DFT results

ZnO, V_O-N_O, charge 0, spin 1/2, about Cs symmetry, nucleus: Zn with 3 O at 1.94 to 1.95 Å, with the most spin, mean of 2 alike by r2SCAN on HSE06 geometries (remark: this charge is never the stable one; the isotropic part lacks core polarization) => isotropic hyperfine coupling constant of ⁶⁷Zn 103 MHz, Zn-67 anisotropic HFCC A_dip (A∥ = A_iso + 2A_dip) 6.18 MHz